Calculated properties

Task: estimate the r2SCAN with HSE06 band edges result for O on N's site in pyrite-type GeN2 (space group Pa-3).
Answer: zero-phonon line for electron capture in charge state 0 2.52 eV, lattice reorganization energy λ (e⁻ capture, initial q = 0) 1.06 eV, avg. phonon energy (e⁻ capture at q = 0) 72 meV, HR factor S, lower limit (e⁻ capture, charge state 0) 14.7, classical activation energy for non-radiative electron capture by a centre of charge 0 0.51 eV and peak photon energy emitted if electron capture by the 0 charge state is radiative 1.47 eV